- gaseous FeCl(CO)2, name: dicarbonylchloroiron: G0W0@ωB97X-D3(BJ)//ωB97X-D3(BJ) (remark: not checked against measurements; a ground state's spin is unsure) binding energy of occupied level 7 counted down from the HOMO, degenerate levels counted once 10.6 eV, binding energy of occupied level 8 counted down from the HOMO, degenerate levels counted once 11.2 eV, binding energy of occupied level 9 counted down from the HOMO, degenerate levels counted once 11.3 eV, binding energy of occupied level 10 counted down from the HOMO, degenerate levels counted once 11.7 eV, binding energy of occupied level 11 counted down from the HOMO, degenerate levels counted once 12.0 eV, binding energy of occupied level 12 counted down from the HOMO, degenerate levels counted once 12.2 eV
- gaseous MnI2, name: manganese diiodide: G0W0@ωB97X-D3(BJ)//ωB97X-D3(BJ) (remark: not checked against measurements) binding energy of occupied level 7 counted down from the HOMO, degenerate levels counted once 11.9 eV, binding energy of occupied level 8 counted down from the HOMO, degenerate levels counted once 14.1 eV, binding energy of occupied level 9 counted down from the HOMO, degenerate levels counted once 14.2 eV, binding energy of occupied level 10 counted down from the HOMO, degenerate levels counted once 20.8 eV, binding energy of occupied level 11 counted down from the HOMO, degenerate levels counted once 21.0 eV
- gaseous SiH(NMe2)3, name: tris(dimethylamino)silane (3DMAS): G0W0@ωB97X-D3(BJ)//ωB97X-D3(BJ) binding energy of occupied level 7 counted down from the HOMO, degenerate levels counted once 13.8 eV, binding energy of occupied level 8 counted down from the HOMO, degenerate levels counted once 14.7 eV, binding energy of occupied level 9 counted down from the HOMO, degenerate levels counted once 15.0 eV, binding energy of occupied level 10 counted down from the HOMO, degenerate levels counted once 15.4 eV, binding energy of occupied level 11 counted down from the HOMO, degenerate levels counted once 15.7 eV, binding energy of occupied level 12 counted down from the HOMO, degenerate levels counted once 16.0 eV
- gaseous TiCp2, name: bis(cyclopentadienyl)titanium: G0W0@ωB97X-D3(BJ)//ωB97X-D3(BJ) (remark: not checked against measurements) binding energy of occupied level 7 counted down from the HOMO, degenerate levels counted once 13.4 eV, binding energy of occupied level 8 counted down from the HOMO, degenerate levels counted once 13.6 eV, binding energy of occupied level 9 counted down from the HOMO, degenerate levels counted once 17.3 eV, binding energy of occupied level 10 counted down from the HOMO, degenerate levels counted once 17.8 eV, binding energy of occupied level 11 counted down from the HOMO, degenerate levels counted once 22.3 eV, binding energy of occupied level 12 counted down from the HOMO, degenerate levels counted once 26.7 eV
- gaseous TeOBr, name: bromooxotellurium: G0W0@ωB97X-D3(BJ)//ωB97X-D3(BJ) (remark: not checked against measurements) binding energy of occupied level 7 counted down from the HOMO, degenerate levels counted once 12.0 eV, binding energy of occupied level 8 counted down from the HOMO, degenerate levels counted once 12.8 eV, binding energy of occupied level 9 counted down from the HOMO, degenerate levels counted once 13.1 eV, binding energy of occupied level 10 counted down from the HOMO, degenerate levels counted once 13.5 eV, binding energy of occupied level 11 counted down from the HOMO, degenerate levels counted once 13.7 eV, binding energy of occupied level 12 counted down from the HOMO, degenerate levels counted once 19.1 eV
- gaseous Se(NMe2)2, name: bis(dimethylamido)selenium: G0W0@ωB97X-D3(BJ)//ωB97X-D3(BJ) binding energy of occupied level 7 counted down from the HOMO, degenerate levels counted once 14.2 eV, binding energy of occupied level 8 counted down from the HOMO, degenerate levels counted once 15.2 eV, binding energy of occupied level 9 counted down from the HOMO, degenerate levels counted once 15.2 eV, binding energy of occupied level 10 counted down from the HOMO, degenerate levels counted once 15.6 eV, binding energy of occupied level 11 counted down from the HOMO, degenerate levels counted once 15.9 eV, binding energy of occupied level 12 counted down from the HOMO, degenerate levels counted once 16.3 eV
- gaseous NBr2, name: nitrogen dibromide: G0W0@ωB97X-D3(BJ)//ωB97X-D3(BJ) (remark: not checked against measurements) binding energy of occupied level 7 counted down from the HOMO, degenerate levels counted once 13.9 eV, binding energy of occupied level 8 counted down from the HOMO, degenerate levels counted once 14.3 eV, binding energy of occupied level 9 counted down from the HOMO, degenerate levels counted once 14.6 eV, binding energy of occupied level 10 counted down from the HOMO, degenerate levels counted once 15.2 eV, binding energy of occupied level 11 counted down from the HOMO, degenerate levels counted once 15.5 eV, binding energy of occupied level 12 counted down from the HOMO, degenerate levels counted once 21.1 eV
- gaseous AsHPh, name: hydrido(phenyl)arsenic: G0W0@ωB97X-D3(BJ)//ωB97X-D3(BJ) (remark: not checked against measurements) binding energy of occupied level 7 counted down from the HOMO, degenerate levels counted once 12.4 eV, binding energy of occupied level 8 counted down from the HOMO, degenerate levels counted once 12.8 eV, binding energy of occupied level 9 counted down from the HOMO, degenerate levels counted once 13.7 eV, binding energy of occupied level 10 counted down from the HOMO, degenerate levels counted once 14.7 eV, binding energy of occupied level 11 counted down from the HOMO, degenerate levels counted once 15.4 eV, binding energy of occupied level 12 counted down from the HOMO, degenerate levels counted once 17.0 eV
- gaseous TaCl3(OiPr)2, name: trichlorodiisopropoxotantalum: G0W0@ωB97X-D3(BJ)//ωB97X-D3(BJ) (remark: not checked against measurements) binding energy of occupied level 7 counted down from the HOMO, degenerate levels counted once 12.1 eV, binding energy of occupied level 8 counted down from the HOMO, degenerate levels counted once 12.2 eV, binding energy of occupied level 9 counted down from the HOMO, degenerate levels counted once 12.5 eV, binding energy of occupied level 10 counted down from the HOMO, degenerate levels counted once 12.7 eV, binding energy of occupied level 11 counted down from the HOMO, degenerate levels counted once 13.2 eV, binding energy of occupied level 12 counted down from the HOMO, degenerate levels counted once 13.4 eV
- gaseous FeI2(CO)3, name: tricarbonyldiiodoiron: G0W0@ωB97X-D3(BJ)//ωB97X-D3(BJ) (remark: not checked against measurements; a ground state's spin is unsure) binding energy of occupied level 7 counted down from the HOMO, degenerate levels counted once 9.6 eV, binding energy of occupied level 8 counted down from the HOMO, degenerate levels counted once 9.6 eV, binding energy of occupied level 9 counted down from the HOMO, degenerate levels counted once 10.2 eV, binding energy of occupied level 10 counted down from the HOMO, degenerate levels counted once 10.4 eV, binding energy of occupied level 11 counted down from the HOMO, degenerate levels counted once 10.4 eV, binding energy of occupied level 12 counted down from the HOMO, degenerate levels counted once 10.5 eV
- gaseous Hf(NMe2)3(OAc), name: (acetato)tris(dimethylamido)hafnium: G0W0@ωB97X-D3(BJ)//ωB97X-D3(BJ) (remark: not checked against measurements) binding energy of occupied level 7 counted down from the HOMO, degenerate levels counted once 12.0 eV, binding energy of occupied level 8 counted down from the HOMO, degenerate levels counted once 12.5 eV, binding energy of occupied level 9 counted down from the HOMO, degenerate levels counted once 12.8 eV, binding energy of occupied level 10 counted down from the HOMO, degenerate levels counted once 13.5 eV, binding energy of occupied level 11 counted down from the HOMO, degenerate levels counted once 14.0 eV, binding energy of occupied level 12 counted down from the HOMO, degenerate levels counted once 14.6 eV
- gaseous Ni(CO)2(PMe3), name: dicarbonyl(trimethylphosphine)nickel: G0W0@ωB97X-D3(BJ)//ωB97X-D3(BJ) (remark: not checked against measurements) binding energy of occupied level 7 counted down from the HOMO, degenerate levels counted once 12.2 eV, binding energy of occupied level 8 counted down from the HOMO, degenerate levels counted once 14.0 eV, binding energy of occupied level 9 counted down from the HOMO, degenerate levels counted once 14.1 eV, binding energy of occupied level 10 counted down from the HOMO, degenerate levels counted once 14.5 eV, binding energy of occupied level 11 counted down from the HOMO, degenerate levels counted once 15.1 eV, binding energy of occupied level 12 counted down from the HOMO, degenerate levels counted once 15.1 eV